compound	system	theory	remark	result
CCC on Si-terminated TaSi2(10-12)	-	r2SCAN+rVV10//rev-vdW-DF2	the same calculation in rev-vdW-DF2 missed its lab check; the surface itself rearranges	formation energy referenced to gas-phase CH4 and H2 4.80 eV
one added water molecule (whole or as two hydroxyls) in amorphous In-Ga-Zn oxide (In:Ga:Zn = 10:1:1)	at a site beside a void where it rests at charge 0 as two hydroxyls, with O bonded to In at 2.12 Å, In at 2.14 Å, and O bonded to In at 2.12 Å, In at 2.18 Å, Fermi level at the conduction band minimum, against water vapour	DD-PBE0	a learned potential made the glass; not checked against measurements, and a related check on crystals missed; without dispersion; one site in one model	formation energy at charge 0 -1.23 eV
interstitial F in amorphous In-Ga-O with an In/Ga atomic ratio of 3/1	fluoride site in the -1 state, F–cation distances 2.13 Å (In), 2.22 Å (In), 2.33 Å (Ga), E_F at the CB edge, w.r.t. ½F2	r2SCAN meta-GGA	a learned potential made the glass; not checked against measurements; one site in one model	formation energy at charge -1 -2.83 eV
cyclo[CCCHCHCH] adsorbed on Co/Si-terminated CoSi(100) precovered with 16.2 Si per nm²	slab cell with a surface area of 1.17 nm²	r2SCAN+rVV10//rev-vdW-DF2	the same calculation in rev-vdW-DF2 missed its lab check on clean surfaces; the surface itself rearranges; the layer rearranges into a lower form than its reference; the layer is metastable; the slab's lower magnetic state isn't used	formation energy referenced to gas-phase CH4 and H2 5.59 eV; ΔΔE_ads vs. clean surface (positive = weaker binding) -1.20 eV
Ta(NH2)I adsorbed on N-terminated ε-TaN(10-11)	-	r2SCAN+rVV10//rev-vdW-DF2	the same calculation in rev-vdW-DF2 missed its lab check	formation energy (reference phases: Ta(s), HI(g), NH3(g), H2(g)) -3.48 eV
NH2 on the (111) surface of iridium	-	rev-vdW-DF2	this method missed its lab check	formation energy referenced to gas-phase NH3 and H2 -0.50 eV
N_O defect in a-In-Ga-O (In/Ga = 2/1)	O site, originally CN = 3 with r(O–Ga) = 1.92, 1.94 Å and r(O–In) = 2.06 Å, E_C − E_F = 0, w.r.t. ½N2 and ½O2	HSE06 hybrid DFT	a learned potential made the glass; not checked against measurements, and a related check on crystals missed; one site in one model	formation energy at charge +1 4.03 eV; formation energy at charge -1 4.01 eV
O2 interstitial in melt-quenched amorphous InGaZnO4 (quench rate: 3 K/ps)	at a site beside a void where it rests at charge 0 as a triplet O2 molecule, with O bonded to Zn at 2.25 Å, and O bonded to In at 2.52 Å, Fermi level at the conduction band minimum, against O2 gas	HSE06 hybrid DFT	a learned potential made the glass; not checked against measurements, and a related check on crystals missed; without dispersion; one site in one model	formation energy at charge 0 1.37 eV; formation energy at charge -1 0.39 eV; formation energy at charge -2 -0.06 eV
CH2OH* on the Mo/N-terminated β-Mo2N(001) surface	-	rev-vdW-DF2	this method missed its lab check; the program warned about an electronic state	formation energy referenced to gas-phase CH4, H2O and H2 0.48 eV
Zr(MeCp)2 adsorbed on Si-terminated ZrSi2(021) (axes c < a < b)	-	optB88-vdW//rev-vdW-DF2	the same calculation in rev-vdW-DF2 missed its lab check	formation energy (reference species: Zr(s), CH4(g), H2(g)) 8.74 eV
SiHI2 adsorbate on Ni-terminated δ-Ni2Si(100) (lattice axes b < a < c)	-	rev-vdW-DF2	this method missed its lab check; some starts fell apart, so it may be short-lived	formation energy referenced to gas-phase HI, SiH4 and H2 -3.98 eV
interstitial O2 molecule in amorphous In-Ga-Zn oxide (In:Ga:Zn = 1:3:6)	E_F at CBM, vs. O2(g), site bordering a void, molecular O2 with S = 1 for q = 0, one O without metal bonds, the other with O–Zn bond length 2.43 Å	HSE06 (relaxed in HSE06)	a learned potential made the glass; not checked against measurements, and a related check on crystals missed; without dispersion; one site in one model	formation energy at charge 0 1.10 eV; formation energy at charge -1 0.47 eV; formation energy at charge -2 0.00 eV
N(CH3)2 adsorbed on Si-terminated C54 TiSi2(111) with 8.8 × 10¹⁴ atoms/cm² of predeposited Si	slab cell with a surface area of 1.36 nm²	RPBE//rev-vdW-DF2	the same calculation in rev-vdW-DF2 missed its lab check on clean surfaces	formation energy referenced to gas-phase CH4, NH3 and H2 2.07 eV; ΔΔE_ads vs. clean surface (positive = weaker binding) -0.04 eV
CH3CH2CH2C* on NiSi(010) (Ni/Si termination, cell with b < a < c)	-	rev-vdW-DF2	this method missed its lab check	formation energy referenced to gas-phase CH4 and H2 2.51 eV
Ru(chd)(CO)2 adsorbed on Ru(10-15)	chd: 1,3-cyclohexadiene	rev-vdW-DF2	this method missed its lab check; some starts fell apart, so it may be short-lived	formation energy (reference phases: Ru(s), CH4(g), H2O(g), H2(g)) 5.64 eV
SiH3SiH2/IrSi(011), Si-terminated, axes b < a < c	-	r2SCAN+rVV10//rev-vdW-DF2	the same calculation in rev-vdW-DF2 missed its lab check; an adsorbate has partly split	formation energy referenced to gas-phase SiH4 and H2 -2.38 eV
hydrogen at an interstitial site near the junction of monoclinic-phase HfO2(001) and amorphous SiO2	1.6 Å into the amorphous SiO2 from interface 1, bonded to 1 O at charge +1, bonded to 1 Si at charge -1, Fermi level at the VBM of monoclinic HfO2, against H2 molecules	r2SCAN meta-GGA	one site in one model; not checked against measurements	formation energy of the defect with charge q = +1 -3.18 eV
OBO on the (111) surface of rhodium	-	optB88-vdW//rev-vdW-DF2	the same calculation in rev-vdW-DF2 missed its lab check	formation energy referenced to gas-phase H2O, BH3 and H2 -2.51 eV
interstitial F in amorphous In2O3	at a site where it rests at charge -1 as a fluoride ion, with F bonded to In at 2.20 Å, In at 2.31 Å, Fermi level at the conduction band minimum, against ½F2	r2SCAN meta-GGA	a learned potential made the glass; not checked against measurements; one site in one model	formation energy at charge -1 -2.95 eV
Rh(PF3)2 adsorbed on RhSi(011) (MnP type, b < a < c setting) with Si termination	-	optB88-vdW//rev-vdW-DF2	the same calculation in rev-vdW-DF2 missed its lab check	formation energy (reference phases: Rh(s), HF(g), PH3(g), H2(g)) -6.03 eV
CCCHCO on Si-terminated CoSi2(111)	-	optB88-vdW//rev-vdW-DF2	the same calculation in rev-vdW-DF2 missed its lab check	formation energy referenced to gas-phase CH4, H2O and H2 6.50 eV
N_O defect in a-In-Ga-O (In/Ga = 1/1)	O site, originally CN = 3 with r(O–Ga) = 1.90, 1.92 Å and r(O–In) = 2.24 Å, E_C − E_F = 0, w.r.t. ½N2 and ½O2	HSE06 hybrid DFT	a learned potential made the glass; not checked against measurements, and a related check on crystals missed; one site in one model; may include the glass's own relaxation	formation energy at charge -1 3.41 eV
SiI2OCH3 on Si-terminated NbSi2(10-12)	-	optB88-vdW//rev-vdW-DF2	the same calculation in rev-vdW-DF2 missed its lab check; some starts fell apart, so it may be short-lived	formation energy relative to CH4(g), H2O(g), SiH4(g), HI(g) and H2(g) -2.69 eV
interstitial Cl in amorphous In-Zn oxide (In:Zn = 1:1)	at a site where it rests at charge -1 as a chloride ion, with Cl bonded to In at 2.41 Å, Zn at 2.61 Å, Zn at 2.80 Å, Fermi level at the conduction band minimum, against ½Cl2	HSE06 hybrid DFT	a learned potential made the glass; not checked against measurements; one site in one model	formation energy at charge -1 -0.85 eV